compound & system & functional & force on W at 170.9 fs (positive back toward the surface) [eV/Å] & force on W at 227.29 fs (positive back toward the surface) [eV/Å] & force on W at 296.69 fs (positive back toward the surface) [eV/Å] \\
\hline
surface obtained by adding 14.2 H atoms per nm² to bare W(110) & recoil ejection of W from the surface, kick along the outward normal to the W atom, which has 10 W-W and 3 W-H bonds to the surface and lies 1.10 Å below the highest atom, 0.85 nm² cell at 0 K, one trajectory after a recoil of 11.39 eV & r²SCAN molecular dynamics & 0.95 & 0.47 & 0.20 \\